Computed values

Compound & Space group & System & Functional & Remark & Result \\
\hline
NbVO5 & P2/m, No. 10 & - & PBEsol & doubtful: it relaxed to a cell whose proportions differ from the given one's by over 8% & atomic volume 16 Å³/atom \\
YScIn2N4 & R3m & Zr substituting for Y, 1 in 4 & PBE & doubtful: it includes the strain energy of another functional's geometry & substitutional energy 0.1 eV \\
CdZnTe2 & P3m1 & neutral Te interstitial, 36-atom cell & PBE & - & max. displacement of host atoms 1.538 angstrom \\
H2Al2S3O & - & isolated sheet & PET-OMat-S (machine-learned potential) & - & average in-plane Young's modulus Y_2D 46.40 N/m \\